formula	symmetry	system	measured	functional	remark	result
FeLiP	P4/nmm, no. 129	-	-	r2SCAN+SOC	-	density of states N(E) averaged over approximately EF ± 0.4 eV 0.470 states/eV per atom
Co₄MoTa	F-43m, no. 216	neutral Co on the Mo site (Co_Mo), 24 atoms/cell	-	r2SCAN	-	density of states N(E) averaged over approximately EF ± 0.4 eV 1.077 states/eV per atom; near-EF spin polarization -30.44 %; total magnetization of the cell 27.6 Bohr magnetons; highest spin magnetic moment among all atomic sites 1.691 Bohr magnetons
PtSTe	P-3m1, no. 164	substitutional Bi impurity at the Te site (Bi_Te), substitution level 1/8	-	PBE+D3(BJ)	-	density of states N(E) averaged over approximately EF ± 0.4 eV 0.427 states/eV per atom
ordered SnSi₁.₅Ge₀.₅C₂	Cm, no. 8	substitutional B impurity at the C site (B_C) (site 4 of 4), substitution level 1/12	-	AM05	-	density of states N(E) averaged over approximately EF ± 0.4 eV 0.087 states/eV per atom
FeCrB₄	P-6m2, no. 187	substitutional Mn impurity at the Fe site (Mn_Fe), substitution level 1/4	-	RPBE	-	density of states N(E) averaged over approximately EF ± 0.4 eV 0.459 states/eV per atom; near-EF spin polarization -0.20 %; total magnetization of the cell 0.179 Bohr magnetons; highest spin magnetic moment among all atomic sites 0.049 Bohr magnetons
Ti₂TaBa₃O₉	P-3m1, no. 164	neutral O-site vacancy (V_O) (next to 1 Ta and 1 Ti), 30 atoms/cell	-	r2SCAN	-	density of states N(E) averaged over approximately EF ± 0.4 eV 0.295 states/eV per atom
TaWSi4	C2/m	Nb substituting for W, 25% Nb	-	SCAN	-	density of states N(E) averaged over approximately EF ± 0.4 eV 0.242 states/eV per atom
CsCl-type cobalt monosilicide	Pm-3m, no. 221	-	-	LDA	-	density of states N(E) averaged over approximately EF ± 0.4 eV 0.780 states/eV per atom; near-EF spin polarization -20.88 %; highest spin magnetic moment among all atomic sites 0.332 Bohr magnetons
ordered NaReAs₀.₅P₀.₅	P4mm, no. 99	neutral As-site vacancy (V_As), +3% biaxial strain in the (001) plane, 24-atom supercell	-	optB88-vdW	-	density of states N(E) averaged over approximately EF ± 0.4 eV 0.596 states/eV per atom
AgCuIn4	I422	-	-	LDA	doubtful	density of states N(E) averaged over approximately EF ± 0.4 eV 0.367 states/eV per atom
NiCuAl2	P4/mmm	-	-	AM05	-	density of states N(E) averaged over approximately EF ± 0.4 eV 0.234 states/eV per atom
Mo₃NbS₈	P-6m2, no. 187	neutral Mo-site vacancy (V_Mo) (site 1 of 2), 36 atoms/cell	-	PBE+D3(BJ)	doubtful	density of states N(E) averaged over approximately EF ± 0.4 eV 0.413 states/eV per atom
Co₅Ir₅Ru₂	P3m1, no. 156	-	-	BLYP	-	density of states N(E) averaged over approximately EF ± 0.4 eV 1.217 states/eV per atom; near-EF spin polarization -3.50 %; highest spin magnetic moment among all atomic sites 1.498 Bohr magnetons
TiN	I4/mmm	-	TiN (Fm-3m): plasma energy 7 eV	PBE	-	density of states N(E) averaged over approximately EF ± 0.4 eV 0.429 states/eV per atom; directionally averaged bare plasma frequency 7.666 eV; ħω_p,ab 7.674 eV; bare c-axis plasma frequency ωp,c 7.648 eV; product of resistivity and electron mean free path, averaged over directions 6.035 10⁻¹⁶ Ω m²; ρ0λ within the basal plane 6.038 10⁻¹⁶ Ω m²
SnAl₃Y₂Si	Cm, no. 8	substitutional Sb impurity at the Sn site (Sb_Sn), substitution level 1/4	-	PBEsol	-	density of states N(E) averaged over approximately EF ± 0.4 eV 0.283 states/eV per atom
Ag₃Ti	Pm-3m, no. 221	substitutional Hf impurity at the Ti site (Hf_Ti), with 12.5% hafnium	-	PW91	-	density of states N(E) averaged over approximately EF ± 0.4 eV 1.127 states/eV per atom; near-EF spin polarization 43.34 %; total magnetization of the cell 15.67 Bohr magnetons; highest spin magnetic moment among all atomic sites 1.464 Bohr magnetons
IrRhO₄	Cmmm, no. 65	neutral N at an interstitial site (Nᵢ), 24 atoms/cell	-	LDA	-	density of states N(E) averaged over approximately EF ± 0.4 eV 0.424 states/eV per atom
hexagonal diplatinum silicide	-	-	-	LAK	-	density of states N(E) averaged over approximately EF ± 0.4 eV 0.204 states/eV per atom
niobium	-	-	-	PBE	doubtful	density of states N(E) averaged over approximately EF ± 0.4 eV 1.407 states/eV per atom
Co2ZrSi2	I4/mmm	Fe substituting for Co, 25% Fe	-	MS2	-	density of states N(E) averaged over approximately EF ± 0.4 eV 0.437 states/eV per atom
Co₂PBr	P-6m2, no. 187	substitutional Fe impurity at the Co site (Fe_Co), with 25% iron	-	PW91	-	density of states N(E) averaged over approximately EF ± 0.4 eV 0.868 states/eV per atom; near-EF spin polarization -22.86 %; total magnetization of the cell 2.122 Bohr magnetons; highest spin magnetic moment among all atomic sites 2.248 Bohr magnetons
MoTiZr₂Si₈	P2, no. 3	-	-	PBE	-	density of states N(E) averaged over approximately EF ± 0.4 eV 0.332 states/eV per atom
barium manganese arsenide	I4/mmm, no. 139	substitutional Sr impurity at the Ba site (Sr_Ba), substitution level 1/5	-	PBEsol	-	density of states N(E) averaged over approximately EF ± 0.4 eV 0.421 states/eV per atom; total magnetization of the cell 0.000 Bohr magnetons; highest spin magnetic moment among all atomic sites 3.133 Bohr magnetons
HfZrN2	Pmma	O substituting for N (next to 4 Hf and 2 Zr), 1 in 16	-	r2SCAN	-	density of states N(E) averaged over approximately EF ± 0.4 eV 0.240 states/eV per atom